In experiments on Fe (phase not stated), the mean surface energy is 1.915 J/m² (at high temperature, in vacuum or inert gas, zero creep). With WC, we obtain for the Fe(110) surface (space group Fm-3m) (4.8 Å slab) (remark: doubtful: it includes the strain energy of another functional's geometry) an E<sub>surf</sub> of 3.5 J/m^2.
With GGA-PBE, we obtain for a neutral Ga-on-Li antisite defect in LiGaSe<sub>2</sub> (space group R3m) (vs. pure elements, 28 atoms/cell) a defect formation energy of 1.5 eV.
With GFN1-xTB (tight binding), we obtain for Ge2Si5 (space group Cm) a computed largest E<sub>g</sub> near the Fermi energy of 0.365 eV and a computed ε(lowest unoccupied) − ε(highest occupied) of 0.365 eV.
With PBE+D4, we obtain for the (110) surface of Li3Ag2 (space group P4/mmm) (8.9 Å film) a work function of 3.4 eV.
With r²SCAN, we obtain for a neutral Cu monovacancy (site 2 of 3) in PtCu<sub>5</sub> (space group Cmmm) (supercell size: 36 atoms, chemical potential limit: Pt-rich) a defect formation energy of 1.2 eV.
With MACE-MPA-0+D3(BJ) (machine-learned potential), we obtain for Ga<sub>2</sub>Al<sub>4</sub>P<sub>2</sub>SbAs<sub>3</sub> (space group P1) a compression modulus of 83 GPa.
Calculations on vanadium replacing Si (next to 2 Si and 2 Sn) in ordered Si<sub>0.5</sub>Ge<sub>0.25</sub>Sn<sub>0.25</sub> (space group Pmm2) (-2.4% biaxial strain in the (001) plane ({001} in the parent tetragonal cell), 1/16 doping) with GGA-PBEsol (remark: doubtful: it includes the strain energy of another functional's geometry) yield an energy of substitution of 2.5 eV.
Calculations on a (100)-cut slab of ordered Zr<sub>0.5</sub>Ti<sub>0.5</sub>O<sub>2</sub> (~8 Å thick, outermost O replaced by S) with GGA-PBE yield an average distance from each atom to its closest neighbor of 1.959 angstrom, an out-of-plane distance between the outermost atoms of 8.748 angstrom and a distance from a substituted site to the nearest host atom in the film of 2.464 angstrom.
Calculations on the ordered NbAs<sub>0.5</sub>P<sub>0.5</sub>(010) surface (space group Imm2) (6.9 Å slab) with GGA-PBE yield a density of electronic states g(E) within roughly 0.2 eV on either side of the Fermi level of 0.652 states/eV per atom.
With PET-OMat-S+D3(BJ) (machine-learned potential), we obtain for ordered In<sub>0.5</sub>Ga<sub>0.5</sub>Se (space group P3m1) a volume per atom of 27 Å^3/atom.
Calculations on a (0001)-cut slab of Al<sub>2</sub>O<sub>3</sub> (~13 Å thick, outermost Al replaced by Ga) with GGA-PBEsol yield a CBM depth below vacuum of 2.3 eV.
Calculations on the MgTiB<sub>4</sub>(11-20) surface (space group P6/mmm) (4.5 Å slab) with LDA yield a computed band gap of 0.0 eV.
With GGA-PBE, we obtain for a neutral N monovacancy (site 1 of 6) in ordered YIn<sub>0.5</sub>Ga<sub>0.5</sub>AlN<sub>3</sub> (space group P1) (vs. pure elements, 36 atoms/cell) a defect formation energy of 3.4 eV.
With r²SCAN, we obtain for Ti4Co3IrSb4 (space group P-43m) a theoretical density of 8.321 g/cm³, an average distance from each atom to its closest neighbor of 2.555 angstrom, a lattice parameter a of 5.935 angstrom, an average nearest-neighbor distance around Co (CN = 8) of 2.553 angstrom and an average nearest-neighbor distance around Ir (CN = 8) of 2.623 angstrom.
With r²SCAN, we obtain for the (11-20) surface of SrGaAl2As (space group P3m1) (6.4 Å film) a work function of 3.8 eV.
With LDA, we obtain for In substituting for Mo in WMoC2 (space group P-3m1) (11.1% In) a density of electronic states g(E) within roughly 0.4 eV on either side of the Fermi level of 0.332 states/eV per atom.